DFT results

crystal & system & method & initial mean Bader charge of surface N later bonded to 1 added H [e] & q_N from Bader analysis, averaged over surface N with 1 bonded added H, after modification [e] \\
\hline
AlN(10-10), with one NH2 on each top Al and one H on each top N, after adsorbing 1.1 HF per nm² & 0.93 nm^2 surface supercell & r2SCAN+rVV10 & -1.55 & -1.14 \\